Simulation summary

DFT-LDA predicts that a sheet of InNbS3 (remark: doubtful) has a DOS within ~0.2 eV of EF of 0.366 states/eV per atom.